DFT results

| Crystal | Symmetry | Case | Theory | Remark | Result | experiment |
|---|---|---|---|---|---|---|
| trigonal YScInN3 | #156 | neutral scandium-on-yttrium antisite defect (ScY), 24-atom supercell, elemental reference states | PET-MAD-S 1.6 (machine-learned potential) | - | formation enthalpy -0.3 eV | - |
| orthorhombic TlI | #63 | nanosheet, 1L | DFT-LDA | - | electron affinity χ 2.5 eV | TlI (Cmcm): electron affinity = 3 eV (p-type) |
| rhombohedral InGaSSe | #160 | nanosheet, 1L | PBE0@PBE | doubtful | electron affinity χ 3.8 eV | - |
| cubic NaBiF6 | #225 | neutral sodium monovacancy (VNa), 32-site supercell | HSE | - | calculated largest energy gap near the Fermi level 4.299 eV; highest spin moment of any atom 0.125 μB | - |
| tetragonal PtPdSi | #119 | - | revTPSS | - | electronic density of states near the Fermi level (within about 0.4 eV) 0.417 states/eV per atom | - |
| orthorhombic BAs | #42 | nanosheet, 2-layer | rVV10 | - | mean NN distance 1.968 Å | - |
| monoclinic Ca2As5P | #8 | - | DFT-LDA | - | electronic density of states near the Fermi level (within about 0.4 eV) 0.118 states/eV per atom | - |
| (11-20)-oriented rhombohedral InBP2 surface | #160 | film thickness 3.6 Å | r2SCAN+rVV10 | - | electron affinity χ 4.1 eV | - |
| orthorhombic Ta5Si3 | #69 | neutral silicon monovacancy (VSi) (10-fold site), 32-site supercell | DFT-LDA | - | average outward displacement of the defect's nearest neighbors -0.018 Å; max. displacement of host atoms 0.058 Å | - |
| Au | - | - | GGA-PBE | - | unit-cell parameter a 4.175 Å; volumetric mass density 17.98 g/cc; mean NN distance 2.952 Å; smallest interatomic separation 2.952 Å | a = 4.07 Å (fcc, 298 K), density = 19280 kg/m³ (bulk) |
| monoclinic WMoS2Te2 | #8 | nanosheet, 1L | r2SCAN+rVV10 | - | electron affinity χ 4.0 eV | - |
| (0001)-oriented rhombohedral Fe3Co2 surface | #166 | film thickness 4.1 Å | GGA-PBE | doubtful | electronic density of states near the Fermi level (within about 0.2 eV) 0.685 states/eV per atom; spin polarization P close to the Fermi level -56.19 % | - |
| trigonal AlGaN2 | #156 | neutral hydrogen interstitial (H_i), 36-atom supercell, elemental reference states | PET-OMat-S (machine-learned potential) | - | formation enthalpy 1.9 eV | - |
| orthorhombic GaAl3N4 | #26 | neutral hydrogen interstitial (H_i), 32-site supercell | GGA-PBE | - | max. displacement of host atoms 0.533 Å | - |
| rhombohedral Zr3CP | #161 | - | GGA-PBEsol | doubtful: it includes the strain energy of another functional's geometry | ΔHf -0.9 eV/atom | - |
| trigonal Co2Pd | #164 | gallium dopant on a cobalt site (GaCo), substitution level 1/18 | DFT-LDA | - | electronic density of states near the Fermi level (within about 0.4 eV) 1.077 states/eV per atom; spin polarization P close to the Fermi level -46.19 %; M_tot per cell 29.28 μB; highest spin moment of any atom 1.654 μB | - |